Calculated properties

r2SCAN run on LaAl3 (space group Cmcm) finished: interband contribution to ε_2 at 3 eV = 17, interband contribution to ε_2 at 5 eV = 7.5
r2SCAN run on CaPt5As (space group P4/mmm) finished: interband contribution to ε_2 at 0.5 eV = 18, interband contribution to ε_2 at 0.75 eV = 22, interband contribution to ε_2 at 1 eV = 26, interband contribution to ε_2 at 1.25 eV = 32, interband contribution to ε_2 at 1.5 eV = 37, interband contribution to ε_2 at 2 eV = 30
r2SCAN run on YbYAgS3 (space group C2/m) finished: interband contribution to ε_2 at 3 eV = 2.7, interband contribution to ε_2 at 5 eV = 6.4
r2SCAN+U run on CuMn2O6 (space group P-31m) finished: interband contribution to ε_2 at 0.5 eV = 13, interband contribution to ε_2 at 0.75 eV = 11, interband contribution to ε_2 at 1 eV = 6.8, interband contribution to ε_2 at 1.25 eV = 8.5, interband contribution to ε_2 at 1.5 eV = 7.5, interband contribution to ε_2 at 2 eV = 5.8
r2SCAN run on La3Pd7Ge4 (space group C2/m) finished: interband contribution to ε_2 at 3 eV = 12, interband contribution to ε_2 at 5 eV = 7.1
r2SCAN run on Ba3Mg2In (space group Cmmm) finished: interband contribution to ε_2 at 3 eV = 6.6, interband contribution to ε_2 at 5 eV = 2.3
r2SCAN run on Ag2Te (space group P212121) finished: interband contribution to ε_2 at 0.5 eV = 4.2, interband contribution to ε_2 at 0.75 eV = 3.9, interband contribution to ε_2 at 1 eV = 3.7, interband contribution to ε_2 at 1.25 eV = 4.0, interband contribution to ε_2 at 1.5 eV = 5.5, interband contribution to ε_2 at 2 eV = 18
r2SCAN run on Ti3SiC2 (space group P63/mmc) finished: interband contribution to ε_2 at 3 eV = 15, interband contribution to ε_2 at 5 eV = 12
r2SCAN run on Ru5RhAl6 (space group Cmmm) finished: interband contribution to ε_2 at 0.5 eV = 29, interband contribution to ε_2 at 0.75 eV = 9.3, interband contribution to ε_2 at 1 eV = 4.9, interband contribution to ε_2 at 1.25 eV = 3.2, interband contribution to ε_2 at 1.5 eV = 2.7, interband contribution to ε_2 at 2 eV = 4.0
r2SCAN run on Sc2Pt2Zn15 (space group R-3m) finished: interband contribution to ε_2 at 0.5 eV = 118, interband contribution to ε_2 at 0.75 eV = 83, interband contribution to ε_2 at 1 eV = 47, interband contribution to ε_2 at 1.25 eV = 30, interband contribution to ε_2 at 1.5 eV = 22, interband contribution to ε_2 at 2 eV = 15
r2SCAN run on Y6AgSe5 (space group C2/m) finished: interband contribution to ε_2 at 3 eV = 3.4, interband contribution to ε_2 at 5 eV = 5.9
r2SCAN run on Ca2NpIr3 (space group R-3m) finished: interband contribution to ε_2 at 3 eV = 20, interband contribution to ε_2 at 5 eV = 9.2
r2SCAN+rVV10 run on NbSe3 (space group P21/m) finished: interband contribution to ε_2 at 3 eV = 15, interband contribution to ε_2 at 5 eV = 11
r2SCAN run on Ba2MgGa4Al3 (space group P-4m2) finished: interband contribution to ε_2 at 3 eV = 17, interband contribution to ε_2 at 5 eV = 4.8
r2SCAN run on Fe2Pt3Cu (space group P4/mmm) finished: interband contribution to ε_2 at 0.5 eV = 27, interband contribution to ε_2 at 0.75 eV = 22, interband contribution to ε_2 at 1 eV = 23, interband contribution to ε_2 at 1.25 eV = 26, interband contribution to ε_2 at 1.5 eV = 29, interband contribution to ε_2 at 2 eV = 27
r2SCAN run on MgPdPt3 (space group P21/m) finished: interband contribution to ε_2 at 3 eV = 14, interband contribution to ε_2 at 5 eV = 5.2
r2SCAN run on Ti2VIr2CuAl2 (space group P-4m2) finished: interband contribution to ε_2 at 3 eV = 21, interband contribution to ε_2 at 5 eV = 13
r2SCAN run on Ti4AsN2 (space group Cmcm) finished: interband contribution to ε_2 at 0.5 eV = 66, interband contribution to ε_2 at 0.75 eV = 54, interband contribution to ε_2 at 1 eV = 49, interband contribution to ε_2 at 1.25 eV = 35, interband contribution to ε_2 at 1.5 eV = 28, interband contribution to ε_2 at 2 eV = 21
r2SCAN run on Cu2AuGeSe4 (space group I-42m) finished: interband contribution to ε_2 at 3 eV = 5.9, interband contribution to ε_2 at 5 eV = 6.9
r2SCAN run on Rh5In6 (space group Immm) finished: interband contribution to ε_2 at 0.5 eV = 63, interband contribution to ε_2 at 0.75 eV = 34, interband contribution to ε_2 at 1 eV = 30, interband contribution to ε_2 at 1.25 eV = 26, interband contribution to ε_2 at 1.5 eV = 20, interband contribution to ε_2 at 2 eV = 13
r2SCAN run on Y3IrGa3 (space group C2/m) finished: interband contribution to ε_2 at 3 eV = 11, interband contribution to ε_2 at 5 eV = 8.7
r2SCAN run on La10Ga3Bi3 (space group P-62m) finished: interband contribution to ε_2 at 0.5 eV = 34, interband contribution to ε_2 at 0.75 eV = 24, interband contribution to ε_2 at 1 eV = 28, interband contribution to ε_2 at 1.25 eV = 27, interband contribution to ε_2 at 1.5 eV = 23, interband contribution to ε_2 at 2 eV = 16
r2SCAN run on Ni3PtSi4 (space group Pmm2) finished: interband contribution to ε_2 at 0.5 eV = 20, interband contribution to ε_2 at 0.75 eV = 28, interband contribution to ε_2 at 1 eV = 24, interband contribution to ε_2 at 1.25 eV = 22, interband contribution to ε_2 at 1.5 eV = 22, interband contribution to ε_2 at 2 eV = 23
r2SCAN run on Mn5Sb (space group Cmmm) finished: interband contribution to ε_2 at 0.5 eV = 54, interband contribution to ε_2 at 0.75 eV = 36, interband contribution to ε_2 at 1 eV = 25, interband contribution to ε_2 at 1.25 eV = 23, interband contribution to ε_2 at 1.5 eV = 22, interband contribution to ε_2 at 2 eV = 17
r2SCAN run on NbPtAu (space group Cmcm) finished: interband contribution to ε_2 at 0.5 eV = 74, interband contribution to ε_2 at 0.75 eV = 56, interband contribution to ε_2 at 1 eV = 47, interband contribution to ε_2 at 1.25 eV = 40, interband contribution to ε_2 at 1.5 eV = 36, interband contribution to ε_2 at 2 eV = 23
r2SCAN+rVV10 run on Ca3Pt (space group Cmcm) finished: interband contribution to ε_2 at 3 eV = 3.4, interband contribution to ε_2 at 5 eV = 4.4
r2SCAN run on SrAg2Si2 (space group I4/mmm) finished: interband contribution to ε_2 at 0.5 eV = 15, interband contribution to ε_2 at 0.75 eV = 14, interband contribution to ε_2 at 1 eV = 16, interband contribution to ε_2 at 1.25 eV = 11, interband contribution to ε_2 at 1.5 eV = 9.1, interband contribution to ε_2 at 2 eV = 6.5
r2SCAN run on ordered Ba0.5Ca0.5Si (space group Pmc21) finished: interband contribution to ε_2 at 3 eV = 14, interband contribution to ε_2 at 5 eV = 6.6
r2SCAN run on VMo15 (space group Cmmm) finished: interband contribution to ε_2 at 0.5 eV = 18, interband contribution to ε_2 at 0.75 eV = 20, interband contribution to ε_2 at 1 eV = 23, interband contribution to ε_2 at 1.25 eV = 25, interband contribution to ε_2 at 1.5 eV = 29, interband contribution to ε_2 at 2 eV = 30
r2SCAN run on PtAu2Zn (space group P4/mmm) finished: interband contribution to ε_2 at 0.5 eV = 68, interband contribution to ε_2 at 0.75 eV = 37, interband contribution to ε_2 at 1 eV = 28, interband contribution to ε_2 at 1.25 eV = 32, interband contribution to ε_2 at 1.5 eV = 30, interband contribution to ε_2 at 2 eV = 25
r2SCAN run on ScAgAuIn (space group F-43m) finished: interband contribution to ε_2 at 3 eV = 11, interband contribution to ε_2 at 5 eV = 10
r2SCAN+rVV10 run on Ca2Ni (space group C2/m) finished: interband contribution to ε_2 at 3 eV = 6.0, interband contribution to ε_2 at 5 eV = 2.0